DFT results

Q: What does r2SCAN give for the neutral Nb_Hf defect (site 3 of 3) in Hf3Nb3TiC7 [Cm] (42-atom simulation cell)?
A: The electronic density of states near the Fermi level (within about 0.4 eV) is 0.256 states/eV per atom.

Task: estimate the r2SCAN+rVV10 result for the Au_Pt defect in CoPt3 [Pm-3m] (1-in-24 replacement).
Answer: electronic density of states near the Fermi level (within about 0.4 eV) 0.772 states/eV per atom, spin polarization P close to the Fermi level -18.27 % and largest on-site spin moment 2.280 μB

Task: estimate the LDA result for Mn4CoNi15 [P4/mmm].
Answer: electronic density of states near the Fermi level (within about 0.4 eV) 1.291 states/eV per atom, spin polarization P close to the Fermi level -3.29 % and largest on-site spin moment 3.056 μB

Q: What does PBEsol give for the Li_Au defect in BaMg2Au2 [I4/mmm] (1-in-10 replacement)?
A: The electronic density of states near the Fermi level (within about 0.4 eV) is 0.529 states/eV per atom.

Task: estimate the EV93 result for the neutral C_i defect in Zr2FeSi2 [C2/m] (30-atom simulation cell).
Answer: electronic density of states near the Fermi level (within about 0.4 eV) 0.593 states/eV per atom

Task: estimate the HSEsol result for the I_Se defect in Y2Ga2Se [R-3m] (1-in-7 replacement).
Answer: electronic density of states near the Fermi level (within about 0.4 eV) 0.182 states/eV per atom

Task: estimate the optB88-vdW result for the neutral La_Cu defect (8-fold site) in LaCu4Ga6 [P-6m2] (33-atom simulation cell).
Answer: electronic density of states near the Fermi level (within about 0.4 eV) 0.330 states/eV per atom

Q: What does WC give for the neutral V_Ga defect (5-fold site) in CaZnGa3 [I-4m2] (25-atom simulation cell)?
A: The electronic density of states near the Fermi level (within about 0.4 eV) is 0.311 states/eV per atom.